Simulation summary

We ran Boltzmann equation in r²SCAN+rVV10 on tetragonal CaCdZn2Se4 (space group I-4, #82) and found that its ratio of coherence conductivity κc to total lattice thermal conductivity κL at 300 K (BTE with the r2SCAN functional) is 7.14 %, its κL,max/κL,min (r2SCAN+vdW, 300 K) is 1.26, its smallest principal value of the lattice thermal conductivity tensor at 300 K from r²SCAN with van der Waals interactions is 1.64 W/m-K, its r2SCAN+vdW average phonon linewidth-to-frequency ratio at 300 K is 2.4 % and its isotropic average of the lattice thermal conductivity tensor at 300 K (Boltzmann transport, r2SCAN meta-GGA) is 1.92 W/m-K.